{"compound": "CsTl2CdCl5", "space_group": "No. 140", "method": "r2SCAN+rVV10", "NN Cd–Cl separation [Å]": 2.46, "NN Tl–Cl separation [Å]": 3.11, "NN Cs–Cl separation [Å]": 3.54}
{"compound": "Ca5LaMg4", "space_group": "P4/mmm", "method": "r²SCAN", "NN Ca–Mg separation [Å]": 3.42, "NN Ca–La separation [Å]": 3.87}
{"compound": "CoIr3", "space_group": "No. 47", "method": "r²SCAN", "d_NN(Ir–Ir) [Å]": 2.61, "NN Co–Ir separation [Å]": 2.65}
{"compound": "C6H4CdNO5P", "space_group": "No. 14", "method": "r2SCAN+rVV10", "NN H–O separation [Å]": 1.05, "NN H–C separation [Å]": 1.08, "NN C–O separation [Å]": 1.23, "NN N–C separation [Å]": 1.34, "d_NN(C–C) [Å]": 1.38, "NN P–O separation [Å]": 1.51}
{"compound": "TiNiSn", "space_group": "Pnma", "method": "r²SCAN", "NN Ni–Sn separation [Å]": 2.54, "NN Ti–Ni separation [Å]": 2.61}
{"compound": "Tl3NpSb2Te6", "space_group": "C2/m", "method": "r2SCAN+rVV10", "NN Sb–Te separation [Å]": 3.07, "NN Np–Te separation [Å]": 3.14, "NN Tl–Te separation [Å]": 3.38}
{"compound": "TaC2H6SeCl5", "space_group": "No. 36", "method": "r2SCAN+rVV10", "NN C–H separation [Å]": 1.09, "NN C–Se separation [Å]": 1.95, "NN Ta–Cl separation [Å]": 2.30}
{"compound": "Au3Cd5", "space_group": "No. 140", "method": "r²SCAN", "d_NN(Au–Au) [Å]": 2.71, "d_NN(Cd–Cd) [Å]": 2.71, "NN Au–Cd separation [Å]": 2.83}
{"compound": "Sr3RhSn2", "space_group": "No. 62", "method": "r²SCAN", "NN Rh–Sn separation [Å]": 2.68, "NN Sr–Rh separation [Å]": 3.12, "NN Sr–Sn separation [Å]": 3.26}
{"compound": "Ba3Si2", "space_group": "P43212", "method": "r²SCAN", "d_NN(Si–Si) [Å]": 2.45, "NN Ba–Si separation [Å]": 3.36}
{"compound": "BaLaCrTiO6", "space_group": "No. 51", "method": "r2SCAN+U", "NN Cr–O separation [Å]": 1.94, "NN Ti–O separation [Å]": 1.94, "NN La–O separation [Å]": 2.59, "NN Ba–O separation [Å]": 2.80}
{"compound": "SrNiCu2Ga4", "space_group": "No. 166", "method": "r²SCAN", "NN Cu–Ga separation [Å]": 2.49, "NN Ni–Ga separation [Å]": 2.52, "NN Sr–Ga separation [Å]": 3.21}
{"compound": "Y3Zn2Ga9", "space_group": "Immm", "method": "r²SCAN", "d_NN(Ga–Ga) [Å]": 2.51, "NN Zn–Ga separation [Å]": 2.55, "NN Y–Ga separation [Å]": 3.04}
{"compound": "SrPd(PO4)2", "space_group": "No. 15", "method": "r²SCAN", "NN P–O separation [Å]": 1.51, "NN Pd–O separation [Å]": 1.96, "NN Sr–O separation [Å]": 2.59}
{"compound": "LaRuZn4", "space_group": "No. 51", "method": "r²SCAN", "NN La–Ru separation [Å]": 2.47, "NN Ru–Zn separation [Å]": 2.50, "d_NN(Zn–Zn) [Å]": 2.65}
{"compound": "LiHf2S4", "space_group": "No. 12", "method": "r²SCAN", "NN Hf–S separation [Å]": 2.53, "NN Li–S separation [Å]": 2.62}
{"compound": "BaSr4Pt", "space_group": "No. 15", "method": "r²SCAN", "NN Sr–Pt separation [Å]": 2.98, "NN Ba–Sr separation [Å]": 4.39}
{"compound": "Mg3Pt4Sn", "space_group": "No. 139", "method": "r²SCAN", "NN Mg–Pt separation [Å]": 2.76, "NN Pt–Sn separation [Å]": 2.79}
{"compound": "FeCo2AuN", "space_group": "P4/mmm", "method": "r²SCAN", "NN Co–N separation [Å]": 1.91, "NN Fe–N separation [Å]": 1.96, "NN Fe–Au separation [Å]": 2.69}
{"compound": "C11H12O5N2", "space_group": "No. 1", "method": "r2SCAN+rVV10", "NN H–N separation [Å]": 1.02, "NN C–H separation [Å]": 1.08, "NN C–O separation [Å]": 1.21, "NN O–N separation [Å]": 1.22, "d_NN(C–C) [Å]": 1.38}
{"compound": "GaPaF6", "space_group": "Fm-3m", "method": "r²SCAN", "NN Pa–F separation [Å]": 2.10, "NN Ga–F separation [Å]": 2.58}
{"compound": "Rb(NH3)2Cl", "space_group": "No. 72", "method": "r2SCAN+rVV10", "NN N–H separation [Å]": 1.02, "NN H–Cl separation [Å]": 2.43, "NN Rb–N separation [Å]": 3.15}
{"compound": "ordered Ba0.25Sr0.75Cl2", "space_group": "No. 139", "method": "r2SCAN+rVV10", "NN Sr–Cl separation [Å]": 3.02, "NN Ba–Cl separation [Å]": 3.12}
{"compound": "VNi5Ir6", "space_group": "No. 71", "method": "r²SCAN", "NN Ni–Ir separation [Å]": 2.55, "NN V–Ir separation [Å]": 2.59}
{"compound": "Mg3Cu5", "space_group": "No. 65", "method": "r²SCAN", "NN Mg–Cu separation [Å]": 2.57, "d_NN(Cu–Cu) [Å]": 2.65}
{"compound": "CaCo5Si3", "space_group": "Cmcm", "method": "r²SCAN", "NN Co–Si separation [Å]": 2.19, "d_NN(Co–Co) [Å]": 2.34, "NN Ca–Si separation [Å]": 3.00}
{"compound": "Sr2Au3ZnSb4", "space_group": "No. 115", "method": "r2SCAN+rVV10", "NN Au–Sb separation [Å]": 2.64, "NN Zn–Sb separation [Å]": 2.78, "NN Sr–Sb separation [Å]": 3.59}
{"compound": "In2(C2O4)(SeO3)2·4H2O", "space_group": "P-1", "method": "r2SCAN+rVV10", "NN H–O separation [Å]": 0.97, "NN C–O separation [Å]": 1.25, "NN Se–O separation [Å]": 1.69, "NN In–O separation [Å]": 2.11}
{"compound": "Hf2Ni3Ga5", "space_group": "No. 36", "method": "r²SCAN", "NN Ni–Ga separation [Å]": 2.36, "NN Hf–Ni separation [Å]": 2.62}
{"compound": "thorium brannerite (ThTi2O6)", "method": "r²SCAN", "NN Ti–O separation [Å]": 1.85, "NN Th–O separation [Å]": 2.32}
{"compound": "La8CoIr2", "space_group": "No. 12", "method": "r²SCAN", "NN La–Co separation [Å]": 2.55, "NN La–Ir separation [Å]": 2.80}
{"compound": "Sc2Rh2Ga3Ge", "space_group": "No. 8", "method": "r²SCAN", "NN Rh–Ge separation [Å]": 2.51, "NN Rh–Ga separation [Å]": 2.53, "NN Sc–Rh separation [Å]": 2.77}